{"formula": "cubic ordered In0.75Ga0.25P", "sg": "P-43m", "xc": "r2SCAN+rVV10", "D_calc [g/cm³]": 4.65, "energy above the convex hull of competing phases [meV per atom]": 18, "cohesive energy [eV per atom]": 3.52}
{"formula": "monoclinic AgBi2Se3Cl", "sg": "P21/m", "xc": "r2SCAN+rVV10", "D_calc [g/cm³]": 7.45, "energy above the convex hull of competing phases [meV per atom]": -4, "cohesive energy [eV per atom]": 3.07}
{"formula": "trigonal BiMn2O6", "sg": "P-31m", "xc": "r2SCAN+U", "D_calc [g/cm³]": 6.87, "energy above the convex hull of competing phases [meV per atom]": -12}
{"formula": "rhombohedral Hf3NbN4", "sg": "R-3m", "xc": "r²SCAN", "D_calc [g/cm³]": 12.49, "energy above the convex hull of competing phases [meV per atom]": 72, "cohesive energy [eV per atom]": 7.33, "total density of states (TDOS) at E_F [per eV per atom]": 0.34}
{"formula": "rhombohedral Tl2Nb3Se6", "sg": "R32", "xc": "r²SCAN", "D_calc [g/cm³]": 7.12, "energy above the convex hull of competing phases [meV per atom]": -20, "cohesive energy [eV per atom]": 4.45, "total density of states (TDOS) at E_F [per eV per atom]": 0.33}
{"formula": "orthorhombic Ga2AlN3", "sg": "Cmc21", "xc": "r²SCAN", "D_calc [g/cm³]": 5.21, "energy above the convex hull of competing phases [meV per atom]": 1, "cohesive energy [eV per atom]": 4.90}
{"formula": "Sc2GeTe4", "sg": "R-3m", "xc": "r2SCAN+rVV10", "D_calc [g/cm³]": 5.49, "energy above the convex hull of competing phases [meV per atom]": 76, "cohesive energy [eV per atom]": 4.19}
{"formula": "kappa-Hf9W4Fe", "xc": "r²SCAN", "D_calc [g/cm³]": 14.46, "energy above the convex hull of competing phases [meV per atom]": 45, "cohesive energy [eV per atom]": 6.75, "total density of states (TDOS) at E_F [per eV per atom]": 0.93}
{"formula": "scheelite-type EuMoO4", "xc": "r²SCAN", "D_calc [g/cm³]": 6.22, "energy above the convex hull of competing phases [meV per atom]": -117, "cohesive energy [eV per atom]": 5.97}
{"formula": "tetragonal Nd2Ni2Cd", "sg": "P4/mbm", "xc": "r²SCAN", "D_calc [g/cm³]": 8.06, "energy above the convex hull of competing phases [meV per atom]": 21, "total density of states (TDOS) at E_F [per eV per atom]": 0.63}
{"formula": "LiInSe2", "sg": "Pna21", "lab value": "density = 4.47 g/cm³ (orthorhombic)", "xc": "r²SCAN", "D_calc [g/cm³]": 4.40, "energy above the convex hull of competing phases [meV per atom]": -72, "cohesive energy [eV per atom]": 3.31}
{"formula": "Y3Zr5O3N4", "sg": "R3m", "xc": "r²SCAN", "D_calc [g/cm³]": 6.66, "energy above the convex hull of competing phases [meV per atom]": 212, "cohesive energy [eV per atom]": 6.72, "total density of states (TDOS) at E_F [per eV per atom]": 0.36}